Calculated properties

Formula	Symmetry	System	Theory	Remark	Result
amorphous In-Ga-Zn-O (In:Ga:Zn = 1:3:2)	-	O atom (neighbours Ga at 1.85 Å (which has 4 O), Zn at 2.05 Å (5 O), In at 2.19 Å (4 O), In at 2.39 Å (6 O); 2.62 Å from the defect) at interstitial H (charge -1; as H on metal; nearest metals In at 1.8 Å, Zn at 2.0 Å, In at 2.8 Å, Ga at 2.9 Å and Zn at 3.2 Å)	r2SCAN ΔSCF	not checked against measurements; a learned potential made the glass; usually not the lowest form at this charge; without the cell's charged background, about 0.2 eV higher per unit of positive charge	core-level O 1s binding-energy shift (relative to its element's mean in the defect-free film) -0.46 eV
oxygen vacancy in 1:1:4 amorphous In-Ga-Zn oxide (In:Ga:Zn cation ratio)	-	structure 5, 156 atoms per cell	DD-PBE0 + transition-state theory with r2SCAN prefactors	a learned potential made the glass; not checked against measurements; the highest saddle's energy is only estimated; corrected for the glass's own relaxation	log10 of the defect's diffusivity in cm²/s (charge +2, at 100 °C) -20.3; log10 of the defect's diffusivity in cm²/s (charge +2, at 200 °C) -16.4; log10 of the defect's diffusivity in cm²/s (charge +2, at 300 °C) -13.8; log10 of the defect's diffusivity in cm²/s (charge +2, at 400 °C) -11.9
elementary step MoOCl4* + Al* → MoOCl3* + AlCl* on Mo(321)	-	-	RPBE//rev-vdW-DF2	the path may rise further; only an estimate, as no saddle converged; further bonds break past the saddle	activation barrier from the separately adsorbed reactants 0.28 eV
tantalum disilicide (TaSi2)	P6222, no. 180	0.2 at% Ta above stoichiometry	RPBE + transition-state theory with r2SCAN vibrations	the same calculation in r2SCAN missed its lab check on diffusion in compounds; a lower path may exist	Arrhenius activation energy at 300 °C of the net-transport (not tracer) diffusivity of Si (in the basal plane) 1.35 eV; log10 of the net-transport (not tracer) diffusivity of Si in cm²/s at 100 °C (in the basal plane) -21.2; log10 of the net-transport (not tracer) diffusivity of Si in cm²/s at 300 °C (in the basal plane) -14.8; log10 of the net-transport (not tracer) diffusivity of Si in cm²/s at 400 °C (in the basal plane) -13.1
non-crystalline SiO2	-	reaction Si-O + NH3 → Si-NH2 + H-O of one molecule with one Si-O bond, single 1.63 Å bond picked for low TS energy, attacked Si 4-fold coordinated by O, leaving O 2-fold coordinated by Si, bond angle at that O 143°	r2SCAN+rVV10	a learned potential made the glass	zero-point correction to the transition-state energy (relative to the free gas and the empty glass) 0.05 eV; zero-point correction to the reaction energy (from the free gas and the empty glass) 0.08 eV
anatase-phase TiO2 with 2 Sc substituted for Ti and 1 O atom removed in a cell of 8 formula units	-	energetically preferred among sampled configurations, mechanically free	PBEsol	the same calculation in r2SCAN+rVV10 missed its lab check; the anatase cell is probably only metastable; the anatase cell is partly reconstructed; these methods wrongly put other TiO2 phases below rutile	energy relative to the rutile phase -40.7 meV per formula unit
interstitial Cl in amorphous In-Ga-Zn oxide (In:Ga:Zn = 5:1:3)	-	Fermi level at the conduction band minimum, against ½Cl2	DD-PBE0	a learned potential made the glass; not checked against measurements	standard deviation over sites of the formation energy (charge -1) 0.41 eV
elementary step H2O2* + Cl* → OOH* + HCl* on Rh(111)	-	-	harmonic transition-state theory on RPBE//rev-vdW-DF2	a bond is so stretched that an adsorbate may be little more than its pieces; only an estimate, as no saddle converged	log10 of the backward rate constant in s⁻¹ (300 °C, per site at unit coverages) 11.0